Task: estimate the DFT-r2SCAN result for rhombohedral LaNaS2 (space group R-3m, rhombohedral) (temperature: 300).
Answer: r2SCAN Boltzmann-transport lattice thermal conductivity anisotropy (highest/lowest direction) at room temperature 2.22, Wigner coherence term as a fraction of the total lattice thermal conductivity at room temperature (r2SCAN, Boltzmann transport) 3 % and four-phonon scattering fraction for heat-carrying modes at room temperature from the Boltzmann transport equation with r2SCAN 12 %

Task: estimate the DFT-r2SCAN result for trigonal P2SrZn2 (space group P-3m1, trigonal).
Answer: r2SCAN Boltzmann-transport lattice thermal conductivity anisotropy (highest/lowest direction) at room temperature 1.50, κ_lat along the lowest-conductivity axis (T = 300 K, BTE, r²SCAN) 5.94 W/(m·K), ⟨Γ/ω⟩ (phonon BTE, r2SCAN, 300 K) 2.1 %, LTC in the direction of easiest heat flow at room temperature from the phonon Boltzmann equation at the r2SCAN level 8.93 W/(m·K), phonon mean-free-path at a normalised accumulated thermal conductivity of 0.5 at room temperature (Peierls–Boltzmann equation, r²SCAN) 52.1 nm and average LTC at room temperature excluding isotope scattering, from r2SCAN Boltzmann transport calculations 8.34 W/(m·K)

Task: estimate the DFT-r2SCAN result for half-Heusler NbRuSb.
Answer: r2SCAN Boltzmann-transport lattice thermal conductivity anisotropy (highest/lowest direction) at room temperature 1.00, κ_lat along the lowest-conductivity axis (T = 300 K, BTE, r²SCAN) 23.43 W/(m·K), ⟨Γ/ω⟩ (phonon BTE, r2SCAN, 300 K) 0.3 %, LTC in the direction of easiest heat flow at room temperature from the phonon Boltzmann equation at the r2SCAN level 23.43 W/(m·K), phonon mean-free-path at a normalised accumulated thermal conductivity of 0.5 at room temperature (Peierls–Boltzmann equation, r²SCAN) 68.1 nm and average LTC at room temperature excluding isotope scattering, from r2SCAN Boltzmann transport calculations 24.27 W/(m·K)